DFT results

Crystal & System & Functional & Remark & Electron work function (EWF) with adsorbate [eV] \\
\hline
bare Ru(0001) & adsorbed product of the step ZnEt* → Zn* + Et* (earlier: ZnEt2 dissociates at its bond to Et), coverage 0.99 per nm² & r2SCAN on r2SCAN+rVV10 geometries & the product may have lower forms & 3.90 \\